RPBE ΔSCF on r2SCAN+rVV10 geometries run on gaseous bis(ethylcyclopentadienyl)ruthenium (Ru(EtCp)2), C atom (bonded to H, 2 C and Ru; the lower in binding energy of 2 such; one of 4 alike), gas phase, single molecule (remark: its lab check passed, but lacked some of these elements) finished: C 1s CEBE (vs. vacuum, calibrated to one measured line) = 289.69 eV, C 1s binding energy shift relative to C bonded to 4 H in gas-phase CH4 = -1.15 eV